Simulation summary

AuAsO2 (space group No. 166) by PBE (remark: doubtful: it includes the strain energy of another functional's geometry) -> enthalpy of formation -0.39 eV atom⁻¹